PET-OMat-S (machine-learned potential) gives Hf3MoC2Si2 [P3m1, trigonal] a lowest ω_opt(Γ) (< 0 if imaginary) of 70.32 1/cm.
TASK gives Cs4PI [R-3m, rhombohedral] an average electron effective mass of 0.41 m_e.